crystal & space group & method & remark & result \\
\hline
orthorhombic strontium lutetium oxide (SrLu₂O₄) & Cmcm, orthorhombic & PBEsol, quasi-harmonic to first order & - & mean linear thermal expansivity at 300 K calculated with the PBEsol functional 9.4 ppm/°C; mean linear CTE (300–1000 K, PBEsol) 10.5 ppm/°C; mode-averaged Grüneisen parameter at 300 K calculated with the PBEsol functional 1.50; thermal pressure coefficient αK_T at 300 K (PBEsol) 3.76 MPa/K \\
trigonal CuYTeSe & P3m1, trigonal & DFT (r2SCAN) & - & ρ 5.76 g/cm³; decomposition energy (negative if stable) 40 meV/atom; cohesive energy 4.46 eV per atom \\
trigonal VCuCs₂Cl₆ & P3̄m1, trigonal & r²SCAN+U+rVV10 & the magnetic order is undecided & max. atomic moment 1.82 μB; net magnetization 0.09 T \\
orthorhombic ordered Ba₀.₅Ca₀.₅F₂ & Pnma, orthorhombic & DFT (r2SCAN) & - & calculated minimum direct band gap 6.94 eV \\
monoclinic AlSb₂Te₂BrCl₄ & C2/c, monoclinic & hybrid DFT (HSE06) & - & calculated minimum direct band gap 1.16 eV \\
FeOBr & Pmmn & DFT (r2SCAN) & - & max. atomic moment 3.71 μB; net magnetization 0.00 T; FM stabilisation energy against the most favourable competing order -169 meV per magnetic atom \\
cubic CoBaRbH₆ & F4̄3m, cubic & hybrid DFT (HSE06) & - & calculated minimum direct band gap 4.30 eV \\
S8I & P-1 & r²SCAN+rVV10 & - & ρ 2.47 g/cm³; decomposition energy (negative if stable) 18 meV/atom; cohesive energy 2.88 eV per atom \\
rock-salt barium monoxide & - & DFT (r2SCAN) & - & average volume per atom 21.3 Å3/atom \\
ikunolite (Bi4S3) & R-3m & r²SCAN+rVV10 & - & calculated band gap 0.00 eV \\
orthorhombic vanadium(III) oxyhydroxide (VO(OH)) & P2₁2₁2₁, orthorhombic & r²SCAN+rVV10 & - & formation energy from the elements -2.11 eV per atom \\
hexagonal Be₂Ir₃Lu & P6/mmm, hexagonal & DFT (PBE) & - & total magnetic moment per atom 0.00 Bohr magnetons per atom \\